Computed values

- TaNbS8 (P422): TPSS calculated electronic band gap 0.00 eV
- AgGaSTe (R3m, #160): PET-MAD-S 1.6+D3(BJ) (machine-learned potential) bulk modulus B 48 GPa
- ZrNbRu2Si2 (Pm), at 2 GPa: GGA-PBEsol mean atomic volume 14.9 Å3/atom
- Al2O3 (Pna21), +2% biaxial strain in the (001) plane: r²SCAN calculated electronic band gap 5.61 eV [measured: unstrained Al2O3 (phase not stated): band gap 8.8 eV (approximate)]
- Co2Cu2Al (Imm2, #44): GGA-PBEsol lattice parameter along the a axis 2.637 Å, b-axis lattice constant 3.305 Å, unit-cell parameter c 13.01 Å, mass per unit volume 7.967 g/cm3, mean nearest-neighbor separation 2.458 Å, shortest Co–X distance (X in the first shell) 2.419 Å
- CdS (R3m, #160): r²SCAN relative total energy (P63mc phase taken as zero) 0.21 meV/atom
- Ge3Sc2Se3Te3 (C2/m, #12), at a pressure of 1.5 GPa: GGA-PBE mean atomic volume 25.5 Å3/atom
- Cr3MoN2 (Imm2, #44): GGA-PBE mean atomic volume 10.4 Å3/atom